H-terminated Ge(100)-(2×1) (one H per dimer atom), etch step (*Ge)2(*GeH)Ge(OH) + H2O(g) + NH3(g) → (*Ge)2Ge(OH)2 + *GeH2 + NH3(g) (H2O breaking the Ge-Ge dimer bond, with NH3 as the proton's relay), computational cell spanning 1.28 nm² in the surface plane / r2SCAN+rVV10 (remark: this method missed its lab check on barriers; a higher saddle may lie on the way; other bonds change too; the saddle covers only part of the step) / activation barrier relative to the adsorbed reactants 0.93 eV / relative TS energy (separated reactants = 0) -0.09 eV / reverse barrier height measured from the adsorbed product state 0.68 eV
α-cristobalite SiO2(101) surface with 4.9 single silanol groups/nm², reaction Ga-O-H* + SiCl4 → Ga-O-SiCl3* + HCl (next cycle's ligand exchange; following O-H* + GaMe3 → O-GaMe2* + CH4 and then O-GaMe2* + H2O → O-GaMe(OH)* + CH4 and then O-GaMe(OH)* + H2O → O-Ga(OH)2* + CH4; the grafted Ga is bonded to one O and one OH of the surface), calculated in a cell of 1.63 square nanometers / HSE06-D3(BJ)//r2SCAN+rVV10 (remark: r2SCAN+rVV10 missed its lab check on barriers; a lower path may exist; the saddle covers only part of the step; the starting surface has a lower form) / energy barrier relative to the adsorbed reactants 0.48 eV / relative energy of the TS (separated reactants = 0) -0.10 eV / Ea,rev (from adsorbed products) 0.91 eV / overall barrier for reaction and desorption, taken as the largest uphill energy difference from any earlier to any later state 0.48 eV
hydroxylated α-Al2O3(0001), with 15.3 bridging OH per nm², reaction O-H* + (O)2ZrCl2* → (O)3ZrCl* + HCl (later ligand exchange; following O-H* + ZrCl4 → O-ZrCl3* + HCl and then O-H* + O-ZrCl3* → (O)2ZrCl2* + HCl; the grafted Zr is bonded to two O and one OH of the surface), 1.37 nm² cell / r2SCAN+rVV10 (remark: this method missed its lab check on barriers; a higher saddle may lie on the way; other bonds change too; the products lie above the transition state; the saddle covers only part of the step) / ΔE‡ 1.21 eV / energetic span of the reaction path, desorption included (largest rise from any state to a later one) 1.59 eV
(0001)-oriented β-Si3N4 covered by NH2 and NH species at respective areal densities of 6.0 and 6.0 per nm², etch step (*N)2(*NH)Si(CF3) + HF(g) → (*N)2SiF(CF3) + *NH2 (HF breaking the Si-N back bond (to *NH)), computational cell spanning 1.50 nm² in the surface plane / HSE06-D3(BJ)//r2SCAN+rVV10 with a ωB97M-V cluster correction (remark: r2SCAN+rVV10 missed its lab check on barriers; a higher saddle may lie on the way; the path runs on past a lower adduct) / activation barrier relative to the adsorbed reactants 2.11 eV
3C-SiC(001) (2×1), H-covered apart from the site, reaction Br* + H* → HBr(g) (recombinative desorption) at the two atoms of one dimer (Si-Br and Si-H), cell cross-section 1.52 nm² parallel to the surface / RPBE//r2SCAN+rVV10 (remark: r2SCAN+rVV10 missed its lab check on barriers; no saddle was found) / ΔE‡ 3.13 eV
fluorinated rutile TiO2(110), with 5.2 terminal F and 5.2 bridging F per nm², etch step *TiF + HCl(g) → *TiF-Cl + H (on 1 O) (HCl splitting its H-Cl bond), 1.15 nm² cell / RPBE//r2SCAN+rVV10 (remark: not checked against measurements; sensitive to the slab's thickness; the surface is metastable, as it has a lower form) / activation barrier relative to the adsorbed state 1.64 eV / transition-state energy vs. reactants at infinite separation 1.71 eV / reverse barrier 0.24 eV / overall activation barrier (maximum energy increase from any state to a subsequent one) 1.71 eV
otherwise H-covered Si(001)-2×1, reaction GeH3CH3(g) → GeH2CH3* + H* (dissociative adsorption) at neighbouring atoms of two dimers in one row (bare Si and bare Si), 2.36 nm² cell / RPBE//r2SCAN+rVV10 (remark: r2SCAN+rVV10 missed its lab check on barriers) / activation barrier relative to the adsorbed state 0.03 eV / saddle-point energy relative to the separated reactants 0.02 eV / reverse barrier 2.12 eV
α-AlF3(01-12) with an added AlF3 monomer, ligand transfer F* + GeCl4 → Cl* + GeFCl3, which hands Cl to the added Al atom (originally bonded to 5 F), simulation cell with a 1.92 nm² cross-section parallel to the surface / ωB97M-V//r2SCAN+rVV10 (remark: r2SCAN+rVV10 missed its lab check on barriers; a higher saddle may lie on the way; a lower path may exist; the barrier may be largely the molecule's release from another site) / activation barrier relative to the adsorbed state 1.34 eV / transition-state energy vs. reactants at infinite separation 0.64 eV / Ea,rev (from the adsorbed products) 0.41 eV